r²SCAN predicts that tetragonal HfMoSn₄ (space group I4/mcm) has a permittivity at 633 nm (ε1) of 3.1 and a permittivity at 633 nm (ε2) of 26.

r²SCAN gives Ni2Cu2Zn7 (space group Imm2) a permittivity at 633 nm (ε1) of -12 and a permittivity at 633 nm (ε2) of 17.

r²SCAN gives tetragonal SrNi₄P₃ (space group P4/mmm) a permittivity at 633 nm (ε1) of -7.8 and a permittivity at 633 nm (ε2) of 11.

r²SCAN predicts that tetragonal Hf₂Zn₂In (space group P4/mbm) has a permittivity at 633 nm (ε1) of 1.6 and a permittivity at 633 nm (ε2) of 24.

r²SCAN predicts that Ba2IrAgZn6 (space group Fm-3m) has a permittivity at 633 nm (ε1) of 6.7 and a permittivity at 633 nm (ε2) of 15.

r²SCAN gives hexagonal Hf₄ZnInC₂ (space group P-6m2) a permittivity at 633 nm (ε1) of -0.19 and a permittivity at 633 nm (ε2) of 13.

r²SCAN gives A15 Nb3Al (space group Pm-3n) a permittivity at 633 nm (ε1) of -3.0 and a permittivity at 633 nm (ε2) of 29.

r²SCAN gives tetragonal ScHfP₂ (space group I4₁/amd) a permittivity at 633 nm (ε1) of 4.7 and a permittivity at 633 nm (ε2) of 7.3.

r²SCAN gives ZrSiAs2 (space group Pm) a permittivity at 633 nm (ε1) of 22 and a permittivity at 633 nm (ε2) of 16.

r²SCAN predicts that trigonal MgAg₃Zn₈ (space group P3m1) has a permittivity at 633 nm (ε1) of -10 and a permittivity at 633 nm (ε2) of 33.

r²SCAN predicts that orthorhombic CaMg₆Al (space group Amm2) has a permittivity at 633 nm (ε1) of -25 and a permittivity at 633 nm (ε2) of 12.

r²SCAN gives tetragonal CaRh₄In₃ (space group P4/mmm) a permittivity at 633 nm (ε1) of -0.81 and a permittivity at 633 nm (ε2) of 20.

r²SCAN predicts that tetragonal BaNiS₂ (space group P4/nmm) has a permittivity at 633 nm (ε1) of 3.0 and a permittivity at 633 nm (ε2) of 3.3.

r²SCAN predicts that tetragonal HoCuSb₂ (space group P4/nmm) has a permittivity at 633 nm (ε1) of 5.2 and a permittivity at 633 nm (ε2) of 17.

r²SCAN predicts that rhombohedral InGa₁₂Al₆ (space group R-3m) has a permittivity at 633 nm (ε1) of -45 and a permittivity at 633 nm (ε2) of 27.

r²SCAN predicts that ScNi9Zn2 (space group P4/mmm) has a permittivity at 633 nm (ε1) of -14 and a permittivity at 633 nm (ε2) of 23.